When an In atom (bonded to 6 O; 2.50 Å from the defect) at interstitial H (charge +1; as a hydroxyl; nearest metals In at 2.5 Å, In at 2.5 Å, In at 2.6 Å, In at 3.1 Å and Ga at 3.3 Å) in a-In–Ga–Zn–O with cation ratio In:Ga:Zn = 3:2:1 is calculated with LAK on r²SCAN geometries (remark: such values missed their lab check, which had only other elements; a learned potential made the glass), the C_Q (e²qQ/h) of ¹¹⁵In is 273 MHz.